Simulation summary

When YTi<sub>2</sub>Ge<sub>2</sub> (#139) is calculated with LDA, the lowest optical-branch frequency at the BZ center (negative for an imaginary mode) is 134.7 cm^-1.